{"compound": "PtNiSi2", "space_group": "P4mm", "system": "ε = +3% along [100], all other strain components zero", "method": "LDA", "density of states within about 0.2 eV of the Fermi level [states/eV per atom]": 0.275, "mean Fermi velocity [10⁵ m/s]": 5.526}
{"compound": "SrFe2HfO6", "space_group": "P4/mmm", "method": "HSE06", "largest spin moment on one atom [μB]": 3.944}
{"compound": "PdCuAuIn", "space_group": "F-43m", "system": "pressure: 5 GPa", "method": "PBE", "volume [Å³ per atom]": 16.0}
{"compound": "AuTlI4", "space_group": "P21/c", "method": "HSE06", "calculated band gap [eV]": 0.67}
{"compound": "MgGeO2", "space_group": "C2/m", "method": "GLLB-SC", "calculated smallest direct gap [eV]": 4.371}
{"compound": "CuFePt2F12", "space_group": "P-1", "system": "-0.75% axial strain in the [100] direction", "method": "PBEsol", "longest distance from Cu to its first shell of neighbours [Å]": 2.035, "mean transverse strain [%]": 0.129}
{"compound": "Si2C3", "space_group": "R3m", "method": "rev-vdW-DF2", "density of states within about 0.2 eV of the Fermi level [states/eV per atom]": 0.154}
{"compound": "LuAlO3", "space_group": "P63/mmc", "method": "HSE06@PBE", "calculated smallest direct gap [eV]": 5.846}